With PBE, we obtain for Ce2Ir7 [R-3m] a calculated band gap Eg of 0.00 eV.
With r2SCAN+rVV10, we obtain for CoIr2Zn5 [Pbam] a largest atomic magnetic moment of 1.45 Bohr magnetons, a Js of 0.13 T, an abs(P(EF)) of 5 % and an energy change from FM to the most stable non-FM ordering of 16 meV per magnetic atom.
Calculations on orthorhombic MnTa2Si6 [C222, #21] with PBE yield a density of 7.83 g cm⁻³, a ΔE vs. competing phases of 88 meV/atom, an E_coh per atom of 5.64 eV/atom and a density of states at the Fermi level of 0.23 per eV per atom.
Calculations on rhombohedral PtPbF6 [R-3m, #166] with r2SCAN yield an ion-clamped dielectric constant (r²SCAN) of 3.22.
Calculations on K2LiBO3 [C2] with PBE yield a formation enthalpy of -2.05 eV/atom.
Calculations on cubic Ag3MgPS [F-43m, #216] with r2SCAN+rVV10 yield a density of 6.36 g cm⁻³, a ΔE vs. competing phases of 314 meV/atom and an E_coh per atom of 3.25 eV/atom.
Calculations on Li7BiS2 [I41md] with PBE yield a density of 3.13 g cm⁻³, a ΔE vs. competing phases of 49 meV/atom and an E_coh per atom of 2.97 eV/atom.
Calculations on rhombohedral GaCuY2Te4 [R3m, #160] with r2SCAN+rVV10 yield a net magnetization of 0.00 μ_B/atom.